First-principles data

stannite copper zinc tin sulphide, indium replacing tin (In_Sn), 1 of 4 replaced / DFT-PBE (remark: doubtful: it includes the strain energy of another functional's geometry) / energy of substitution -0.4 eV
zabuyelite (dilithium carbonate), (001) face, 8.7 Å thick film / DFT-PBEsol (remark: doubtful: it includes the strain energy of another functional's geometry) / surface energy γ 0.3 J m-2
monoclinic SnCdNa2Se4 (C2/m, #12), (010) face, 9.9 Å thick film / PBE0@PBE / ionisation energy 5.8 eV
Na3Li3CdBr8 (C2/m) / DFT-PBEsol / volume per atom 25 Å^3/atom
zircon-type yttrium orthoarsenate (I41/amd, #141), neutral arsenic self-interstitial (As_i), 36-atom simulation cell / DFT (LDA) / theoretical widest band gap in the vicinity of the Fermi level 0.977 eV / theoretical HOMO-LUMO gap 0.319 eV
6H-cadmium diiodide (P3m1, #156), nanosheet, number of layers: 2 / r²SCAN+D4 / EA 3.8 eV
trigonal ordered CdSe0.5Te0.5 (P3m1, #156) / HSEsol / theoretical widest band gap in the vicinity of the Fermi level 0.922 eV / theoretical HOMO-LUMO gap 0.922 eV
Mo2SeTe3 (P21/m), sheet, 2 layers / rev-vdW-DF2 / energy of cleavage 0.4 J m-2